corundum (Al$_2$O$_3$), point defect $\mathrm{Si_{i}}$, defect charge +2, conc. 1E20 cm-3, temp. 300 K, relaxation-time approx., w/o free-carrier scattering by PBEsol (partly with r2SCAN force constants) + T-matrix and Boltzmann transport (remark: the same calculation in r2SCAN missed its lab check on dopants that give free carriers; the defect's scattering is probably a little low) → phonon frequency at 50% cumulative lattice thermal conductivity 3.5 THz, phonon mean-free-path threshold below which 50% of heat conduction occurs 60 nm
ZB InAs, point defect $\mathrm{Nb_{In}}$, q = +1, S = 1/2, n$_{def}$ = 1 × 10²⁰ cm⁻³, T = 300 K, RTA solution, no scattering by free electrons or holes by r2SCAN + T-matrix and Boltzmann transport (remark: this method missed its lab check on dopants that give free carriers; the defect's scattering is probably a little low; leaves out scattering by the defect's spin or reorientation; the host's gap nearly or wholly closes in this functional; sensitive to a small gap between the defect's levels) → phonon frequency at 50% cumulative lattice thermal conductivity 0.96 THz, phonon mean-free-path threshold below which 50% of heat conduction occurs 310 nm
wurtzite InN (P6$_3$mc), point defect $\mathrm{La_{In}}$, 1e20 neutral defects per cm³ at 300 K, in the relaxation time approximation by HSE06 (partly with r2SCAN force constants) + T-matrix and Boltzmann transport (remark: the same calculation in r2SCAN missed its lab check) → phonon frequency at 50% cumulative lattice thermal conductivity 2.9 THz, phonon mean-free-path threshold below which 50% of heat conduction occurs 180 nm
beta-Si3N4 (P63/m), S on N's site, 2c (on the threefold axis) N site, charge -1, no free-carrier scattering, 1e20 defects/cm³, 300 K, relaxation-time approximation by PBEsol (partly with r2SCAN force constants) + T-matrix and Boltzmann transport (remark: the same calculation in r2SCAN missed its lab check on dopants that give free carriers; the defect's scattering is probably a little low; this method makes the pure crystal's conductivity far too high) → phonon frequency at 50% cumulative lattice thermal conductivity 3.2 THz, phonon mean-free-path threshold below which 50% of heat conduction occurs 330 nm